Calculated properties

Calculations on In2Ga2AlAs5 in Cm with PET-OMat-S (machine-learned potential) yield an atomic volume of 26 Å3/atom.